Crystal, Symmetry, Case, Theory, Remark, Segregation energy per Ni atom from the bulk to the relaxed fracture surface (negative for an embrittler) [eV], "Relaxed (W_sep − W_sep,pure)/W_sep,pure [%]"
Al, Fm-3m, "(111) cleavage through a layer of substitutional Ni on Al sites, Γ_Ni = 3.63 nm⁻² (1 per 4 primitive 2D cells), cell charge q = 0, cleaved between atomic planes spaced by 2.30 Å", RPBE on rescaled r2SCAN geometries, the same calculation in r2SCAN missed its lab check, 0.14, 5.0